1. LaRh2Ir (space group R-3m): r2SCAN D(EF) 0.89 per eV per atom
2. Ag3In (space group C2/m): r2SCAN bandwidth of hyperbolic dispersion 0.00 eV, mean imaginary dielectric constant ε₂ due to interband transitions at wavelengths of 800 to 2500 nm 22
3. alpha-Y2Si2O7 (space group P-1): r²SCAN shifted to the HSE06 gap n(589 nm) at 34° from c 1.77, refractive index at 589 nm in a direction 18° from the b axis 1.78, real part of the refractive index at 589 nm with the electric field 37° off the a axis 1.80
4. CaLa2Rh4Ga3 (space group P-4m2): r2SCAN Ca-3d N(EF) per eV per Ca atom 0.23, La-5d N(EF) per eV per La atom 0.55, La-4f N(EF) per eV per La atom 0.063, Rh-4d N(EF) per eV per Rh atom 0.31, Ga-4s N(EF) per eV per Ga atom 0.053, Ga-4p N(EF) per eV per Ga atom 0.43